HSE06 predicts that hexagonal AlPdTi [P-62m] has a density of states within about 0.2 eV of the Fermi level of 0.451 states/eV per atom. PBEsol gives monoclinic Mg2Sb2S4BrCl [Cm] a hole mass (harmonic mean over directions) of 1.766 m_e, a shear modulus (Hill average) of 24.71 GPa, a Young's modulus (Hill average) of 61.06 GPa, a highest zone-centre vibration of the computed cell of 347.7 cm⁻¹, an energy of mixing from MgSbS2Br and MgSbS2Cl in the C2/m structure of -1.273 meV/atom and a Poisson's ratio (Hill average) of 0.235. PBEsol gives cubic TiZr3O8 [P-43m] a computed smallest direct gap of 3.454 eV. SCAN predicts that hexagonal CoRh2Mo3 [P-6m2] (under 4 GPa) has a density of states within about 0.2 eV of the Fermi level of 0.914 states/eV per atom, a spin polarisation near the Fermi level of -5.61 % and a largest spin moment on one atom of 1.217 μB.